Computed values

r2SCAN meta-GGA run on SrSn3Se4 (space group Cmmm, No. 65) finished: modulus of elasticity in shear = 28 GPa, Young's modulus = 71 GPa
r2SCAN meta-GGA run on Tb3GaTe2 (space group Immm) finished: volume = 28.4 Å³/atom
r2SCAN+rVV10, for the best-conducting or the mean polarisation run on Pr3SbTe2 (space group C2/m, No. 12) finished: lowest plasmon excitation energy (polarization-averaged or polarized along the best-conducting direction) = 1.56 eV
Boltzmann equation in r2SCAN+rVV10, with Si's mass set to 72.6 run on olivine-type Mg2SiS4 (space group Pnma), temperature: 300, mass of: Si, mass: 72.6 finished: off-diagonal share of the phonon thermal conductivity at 300 K from r2SCAN Boltzmann transport with one atomic species assigned a different mass = 7.93 %, four-phonon contribution to the total scattering rate of heat-carrying phonons at 300 K with one element's mass modified (BTE, r2SCAN) = 4.6 %, phonon mean free path at 50% cumulative lattice thermal conductivity at 300 K (BTE, r2SCAN, one element's mass changed) = 42.1 nm, κ_ph,a (300 K, r2SCAN BTE, modified mass for one atomic species) = 3.50 W/m·K, κ_L along b at 300 K (r2SCAN, phonon BTE, modified mass for one element) = 4.81 W/m·K, lattice thermal conductivity along the c axis at 300 K (BTE, r2SCAN, one element's mass modified) = 6.62 W/m·K
r2SCAN meta-GGA run on NiPtSi2 (space group P21/m) finished: E_form = -0.59 eV/atom
Boltzmann equation in the hybrid HSE06, with Sn's mass set to 28.1 run on spinel tin(IV) nitride (space group Fd-3m, No. 227), temperature: 300, mass of: Sn, mass: 28.1 finished: κ_C/(κ_P + κ_C) at T = 300 K (phonon BTE, HSE06, mass substitution on one element) = 1.82 %, relative contribution of four-phonon processes to the scattering of heat-carrying modes at 300 K, from the HSE06 Boltzmann transport equation with the atomic mass of one element modified = 2.0 %, phonon mean free path at 50% cumulative lattice thermal conductivity at 300 K (BTE, HSE06, one element's mass changed) = 263.2 nm, HSE06 phonon BTE thermal conductivity in the a direction at 300 K with a modified mass for one atomic species = 68.88 W/m·K, b-axis lattice thermal conductivity κ_lat at 300 K with mass substitution on one element (HSE06, phonon BTE) = 68.88 W/m·K, lattice thermal conductivity along the c axis at 300 K (BTE, HSE06) with the atomic mass of one element altered = 68.88 W/m·K
r2SCAN meta-GGA run on Nb4FeSi (space group P4/mcc, No. 124) finished: hyperbolic bandwidth = 0.00 eV, CIE 1976 a,b chroma = 2, CIELAB L* = 80.7, a* (+ red, − green) = 0.00, b* = 2, lowest principal plasma energy = 1.75 eV
AMSET without the carriers' screening of phonons (r2SCAN's bands fitted to HSE06's, with spin-orbit coupling) run on Al2BiAs (space group I-42d, No. 122) finished: p-type power factor anisotropy at 600 K (AMSET, best-axis peak over worst-axis value at the same doping) = 1.1, doping-optimised p-type AMSET power factor along the most favourable axis at 600 K = 30.7 μW/(cm K²), AMSET electrical conductivity at 600 K for a hole concentration of 10¹⁹ cm⁻³ = 97 S/cm, μ_h (p = 10¹⁹ cm⁻³, 600 K, AMSET) = 61 cm² V⁻¹ s⁻¹
r2SCAN+rVV10, from the Fermi surface run on TaTe3 (space group Cmcm, No. 63) finished: ⟨ω_p⟩ = 3.19 eV
r2SCAN meta-GGA run on CaRuRhSi2 (space group I-4m2, No. 119) finished: bulk modulus = 128 GPa
r2SCAN+rVV10 run on LiBi (space group P4/mmm, No. 123), (110) slab finished: surface energy = 0.48 J m-2
r2SCAN meta-GGA run on Ag2HgSnSe2S2 (space group C2, No. 5) finished: calculated band-gap energy = 0.25 eV